Computed values

Calculations on Sc2S2Te (Immm) (under biaxial strain of +3% in the (001) plane) with DD-RSH-CAM yield a theoretical electronic band gap of 2.00 eV. Calculations on the manganese aluminum titanium oxide MnAl2TiO6 (R3) (under biaxial strain of +0.5% in the (0001) plane) with AM05 (remark: not the ground state) yield a net magnetization of 0.50 μB per atom. Calculations on intermetallic GdAg2In (P4/mmm) (P4/mmm-type order, 67% pairs of dissimilar atoms) with GGA-PBEsol yield a net magnetization of 1.81 μB per atom. Calculations on ordered MnGa0.25Al0.75 (Pmmm) (ferromagnetic (100) sheets with alternating magnetization) with r²SCAN yield a lattice constant a of 3.932 Å, a lattice parameter b of 3.940 Å, a lattice parameter c of 7.191 Å, a density ρ of 5.522 g/cm³ and an average nearest-neighbor distance of 2.660 Å. With vdW-DF2, we obtain for the palladium nickel silicide PdNiSi (P4/nmm) a lowest q = 0 optical phonon frequency ν_opt (minus sign if imaginary) of 87.17 cm-1. With r²SCAN, we obtain for WPt2Cd (P4/mmm) a density ρ of 17.62 g/cm³, an average nearest-neighbor distance of 2.759 Å, a lattice constant a of 2.819 Å, a lattice parameter c of 8.138 Å and an average distance from the W site to its 12 nearest neighbors of 2.766 Å. With r2SCAN0, we obtain for GaB4As3PSb (P1) (external pressure of 12 GPa) a theoretical electronic band gap of 2.19 eV. With HISS, we obtain for CrFeIr2 (Pmmm) (+3% biaxial strain in the (001) plane) a DOS near E_F (about ±0.2 eV) of 0.488 states/eV per atom and a spin polarization near the Fermi level of -2.46 %. Calculations on Ba2Cd2Sb2O (I4/mmm) with SevenNet-l3i5 (machine-learned potential) (remark: without LO-TO splitting) yield a highest-frequency Γ mode without LO–TO splitting of 226 cm-1. With BEEF-vdW, we obtain for intermetallic IrRhCoCu (P3m1) (↑↑↓↓) a DOS near E_F (about ±0.4 eV) of 1.451 states/eV per atom and a maximum local spin moment of 1.691 μB. Calculations on InAl7As7P (Cm) with PET-OMat-S (machine-learned potential) yield a lowest q = 0 optical phonon frequency ν_opt (minus sign if imaginary) of 50.18 cm-1. Calculations on NbMoCr3C2 (Cm) (-1% uniaxial strain along [001]) with r²SCAN (remark: doubtful: the average over energy may be far from the value at the Fermi level itself, and can even change the other way) yield a DOS near E_F (about ±0.2 eV) of 0.576 states/eV per atom. With BEEF-vdW, we obtain for intermetallic Mn3CuPtNi7 (Pmmm) a DOS near E_F (about ±0.4 eV) of 0.975 states/eV per atom, a spin polarization near the Fermi level of -9.27 % and a maximum local spin moment of 3.534 μB. With r²SCAN, we obtain for Bi2SbS2 (C2/m) (under biaxial strain of +4.5% in the (001) plane) a ΔE vs. the undeformed cell of 16.48 meV atom⁻¹ and an average in-plane stress (tensile positive) of 1.889 GPa. With GFN1-xTB (tight binding), we obtain for Ru8Cu (I4/mmm) a volume per atom of 14.1 A^3/atom. With r²SCAN, we obtain for intermetallic IrCu2Al4 (Cmmm) a θ_D^el of 501.3 K. Calculations on intermetallic RhCoAl (Fmmm) with OFR2 yield a DOS near E_F (about ±0.2 eV) of 0.711 states/eV per atom, a spin polarization near the Fermi level of -32.51 % and a maximum local spin moment of 1.730 μB. Calculations on the copper cadmium gallium sulfide CuCd2GaS4 (Pmn2_1) with evGW@r2SCAN yield a theoretical electronic band gap of 1.65 eV. With rVV10, we obtain for ordered SnS0.2Se1.8 (P3m1) a bulk modulus K of 35 GPa. With HSE06, we obtain for intermetallic Pt7Al (Fm-3m) (external pressure of 4 GPa) a volume per atom of 14.7 A^3/atom. With MVS, we obtain for Y4O4IBr3 (I4mm) (remark: doubtful) an electron effective mass of 1.44 m_e. Calculations on D0a MoNi3 (under biaxial strain of +1.2% in the (010) plane) with EAM (force field) (remark: doubtful: it relaxed to a cell whose proportions differ from the given one's by over 8%) yield a ΔE vs. the undeformed cell of 2.898 meV atom⁻¹ and an average in-plane stress (tensile positive) of 3.204 GPa. With r²SCAN, we obtain for intermetallic BaRu2Ga5 (Immm) a DOS near E_F (about ±0.2 eV) of 0.480 states/eV per atom, a shear modulus (VRH average) of 28.07 GPa, a Young's modulus (Voigt–Reuss–Hill average) of 71.26 GPa, a ν_VRH of 0.270, a polycrystalline P-wave velocity of 3.617 km/s and an isotropic aggregate V_S of 2.031 km/s. With HSE06, we obtain for the copper indium antimonide Cu3In2Sb (P4/mmm) (remark: doubtful: it includes the strain energy of another functional's geometry) a formation energy per atom of 0.14 eV/atom. Calculations on intermetallic CrRu3 (Pm-3m) (under uniaxial strain of +2.4% in the [001] direction) with HSE06 yield a theoretical electronic band gap of 0.00 eV. Calculations on Mg4La4CdHg3In4 (P-43m) with GGA-PBEsol yield a ν_VRH of 0.371, a polycrystalline P-wave velocity of 3.180 km/s, an isotropic aggregate V_S of 1.441 km/s and a θ_D^el of 164.9 K. With r²SCAN, we obtain for the zinc cadmium hafnium oxide Zn3CdHfO6 (R3m) a density ρ of 6.663 g/cm³, an average nearest-neighbor distance of 1.948 Å, a lattice constant a of 3.413 Å, a lattice parameter c of 43.21 Å and an average distance from the Zn site to the atoms in its nearest-neighbour shell of 2.023 Å. Calculations on Sn2TaSe4Te2 (P3m1) with TM yield a DOS near E_F (about ±0.2 eV) of 0.515 states/eV per atom. With GGA-PBEsol, we obtain for the iron germanide Fe7Ge (I4/mmm) a volume per atom of 11.1 A^3/atom. With LDA, we obtain for intermetallic FeCo5Ga6 (Immm) a DOS near E_F (about ±0.4 eV) of 0.552 states/eV per atom. Calculations on the tin arsenide Sn3As4 (P-43m) with LDA yield a hole effective mass m_h* harmonically averaged over directions of 0.351 m_e. With r²SCAN, we obtain for Cs2RuCl2Br4 (I4/mmm) a net magnetization of 0.22 μB per atom.